Calculations on Mg6Pt2In [Immm] with r²SCAN yield a real permittivity ε′ at 633 nm of -20 and an imaginary part of the dielectric function at 633 nm of 16.
With r²SCAN, we obtain for VMn3Ru4 [Pmmm] an incompressibility of 216 GPa.
Calculations on C6H4Cl3CsN2O3 [P21/m] with r2SCAN+rVV10 shifted to the HSE06 gap yield a zero-frequency electronic refractive index of 1.77, a clamped-ion dielectric permittivity ε(∞) of 3.14, an optical constant n at 589 nm of 1.81, a birefringence in the long-wavelength limit of 0.262, a birefringence Δn at 589 nm of 0.296 and a Vd of 25.
With r2SCAN+rVV10, we obtain for Fr2RbGdCl6 [Fm-3m] a saturation magnetisation μ_0M_s of 0.22 T.